Calculated properties

Crystal; Space group; Case; Method; Remark; Total spin moment ms of the cell [Bohr magnetons]; Highest spin moment of any atom [Bohr magnetons]
TiZrS3Se; P3m1; Sb substitutional on S (site 3 of 3), 1 of 12 replaced; PBE+U; doubtful; 0.004; 0.001
rutile GeO2; P42/mnm; Fe substituting for Ge, 25% Fe; r2SCAN; -; 2; 1.718